Calculated properties

[ωB97X-D3(BJ)] saddle point for the gas-phase IrCl3 + Zn(C2H5)2 → Ir(C2H5)Cl2 + Zn(C2H5)Cl ligand-exchange reaction, reaction in the triplet state: abs(ν_imag) = 62 cm⁻¹, overall charge on the first reactant's atoms by Hirshfeld (stockholder) partitioning = -0.45 e, spin density summed over the first reactant's atoms = 1.95
[ωB97X-D3(BJ)] saddle point for the gas-phase Si(CH3)4 + AlH3 → SiH(CH3)3 + AlH2(CH3) ligand-exchange reaction, reaction path with 2S+1 = 1: abs(ν_imag) = 283 cm⁻¹, d(Si–Al) of the additional bond between the reactants = 2.68 Å, bond order (Mayer) of the additional Si···Al bonding interaction between the reactants = 0.29, overall charge on the first reactant's atoms by Hirshfeld (stockholder) partitioning = 0.11 e
[ωB97X-D3(BJ)] transition state of the gas-phase reaction Si(CH3)2(N(CH3)2)2 + Si(OH)(OSiH3)3 → Si(OH)(CH3)2(N(CH3)2) + Si(OSiH3)3(N(CH3)2), singlet path; second reactant: a molecular model of a lone silanol; surface modeled: silica: abs(ν_imag) = 69 cm⁻¹, overall charge on the first reactant's atoms by Hirshfeld (stockholder) partitioning = 0.18 e
[ωB97X-D3(BJ)] transition state of the gas-phase reaction Ru(C2H5)Cp(CO)2 + SiH(NH2)3 → RuH(C2H5)(CO)2 + Si(NH2)3(cyclo[CHCHCHCHCH]), singlet path; second reactant: a molecular model of a hydride on nitride; surface modeled: silicon nitride (remark: another of the model's groups binds in the highest saddle, which may lie too low): abs(ν_imag) = 140 cm⁻¹, d(Ru–Si) of the additional bond between the reactants = 2.48 Å, bond order (Mayer) of the additional Ru···Si bonding interaction between the reactants = 0.38, d(Ru–N) of the additional bond between the reactants = 2.16 Å, bond order (Mayer) of the additional Ru···N bonding interaction between the reactants = 0.40, overall charge on the first reactant's atoms by Hirshfeld (stockholder) partitioning = -0.09 e